Simulation summary

orthorhombic Sn₂BiAuO₆ (Pmm2)
functional: MACE-MPA-0 (machine-learned potential)
lowest optical-branch frequency at the BZ center (negative for an imaginary mode): -48.67 cm⁻¹

trigonal Ga₆PAs₅ (P3m1)
functional: DFT-PBE
electron band mass: 0.03 mₑ

MnPtAgGa (F-43m)
functional: PW91
density of states N(E) averaged over approximately E_F ± 0.2 eV: 0.453 states/eV per atom
Fermi velocity averaged over the Fermi surface: 6.447 10⁵ m/s
near-E_F spin polarization: -24.66 %
maximum site-projected spin moment: 3.744 μB

tetragonal TiPbO₃, -0.75% axial strain in the [001] direction
functional: DFT-PBE
calculated bandgap: 1.91 eV